Computed values

ZnCoRhTa [F4̄3m] | DFT (PBEsol) (remark: doubtful: the cell is unstable against strain in DFT) | single-crystal elastic constant C11 206.3 GPa | single-crystal elastic constant C12 233.7 GPa | single-crystal elastic constant C44 109.0 GPa
Mn₂KCs₂F₇ [I4/mmm] | PBE+U | atomic volume 18.4 A^3/atom